First-principles data

BaSrZrTiO6 (space group F-43m) by r2SCAN, harmonic → lowest optical phonon frequency ω_opt(Γ) in r2SCAN (< 0 if imaginary) -68 cm⁻¹, r2SCAN maximum zone-center phonon frequency without the nonanalytic correction 814 cm⁻¹, lowest cell-doubling phonon frequency (r2SCAN, negative if imaginary) 38 cm⁻¹, r2SCAN most negative phonon frequency (0 if no imaginary modes) -68 cm⁻¹, maximum phonon wavenumber at the r2SCAN level 814 cm⁻¹
Sr3Lu2O2F8 (space group I4/mmm) by r²SCAN → mass per unit volume 6.07 g/cm³, decomposition energy ΔEd (compound minus competing phases) 51 meV per atom, cohesion energy 5.94 eV per atom
Pa-Rh-Zn compound PaRhZn (space group P6_3/mmc) by r²SCAN → mass per unit volume 12.08 g/cm³, decomposition energy ΔEd (compound minus competing phases) -6 meV per atom, cohesion energy 4.95 eV per atom, DOS at the Fermi level 0.66 per eV per atom
spinel manganese thiochromite (space group Fd-3m) by HSE06 → formation energy from the elements -1.1 eV per atom
vanadium(III) oxyfluoride (space group Pmn2_1) by r²SCAN → transport spin polarization for the optimal current direction 0.0 %, largest altermagnetic splitting between spin-up and spin-down bands 0.00 eV, mean altermagnetic spin-splitting energy ⟨ΔE⟩ 0.000 eV, stabilization energy of the best altermagnetic state over the best non-altermagnetic state -166.9 meV per magnetic atom
nitrosyl fluoride (space group Pnma) by HSE06+D3 → computed band-gap energy 5.3 eV
scandium rhenium silicide ScRe4Si2 (space group P4_2/mnm) by PBEsol → average volume per atom 15 Å³ per atom
cesium lead telluride Cs2Pb2Te3 (space group I2_13) by HSE06 → computed minimum vertical gap between the valence and conduction bands 1.67 eV
CsBi2O3I (space group R3m) by r2SCANh → computed band-gap energy 3.6 eV
bismuth copper selenide BiCuSe2 (space group Pnma) by r2SCAN+rVV10 → mass per unit volume 7.28 g/cm³, decomposition energy ΔEd (compound minus competing phases) 26 meV per atom, cohesion energy 3.33 eV per atom
Sc-Mg-Ag compound ScMgAg (space group P4/nmm) by r²SCAN → site magnetic moment (max.) 0.49 μB, magnetic polarization J 0.18 T, absolute spin polarisation at the Fermi level 33 %, energy gain of the FM state over the most stable alternative spin configuration 2 meV per magnetic atom
niobium iron arsenide NbFeAs (space group P-62m) by PBE → net spin moment 0.0 μB/atom